La on the Zr sublattice paired with a missing O atom at the 180° ferroelectric domain wall on (100) in polar orthorhombic (Pca2₁) ZrO₂, with the tetragonal pattern reversed and the polar layers in register, charge +1, defect at (0, 0, 0) and (0.25, -0.25, 0.25) of the non-polar parent's cell, 3-fold O site, one defect per 51 Å² of wall, wall moving with oxygen crossing the cation plane
functional: r2SCAN+rVV10
remark: not checked against measurements
ΔE‡ for motion of the undefected domain wall, same area of wall: 0.077 eV